DFT results

Calculations on Al(CH$_3$)$_2$Br(ads) → Al(CH$_3$)$_2$(ads) + Br(ads) on Al-terminated γ-TiAl(110) with rev-vdW-DF2 yield an Al–Br distance in the transition state, breaking bond of 3.13 angstrom, a magnitude of the imaginary vibrational wavenumber at the saddle point, slab kept rigid of 36 1/cm, a transition-state net Bader charge of the adsorbate of -1.24 e and a zero-point energy contribution to the forward activation barrier of 0.00 eV.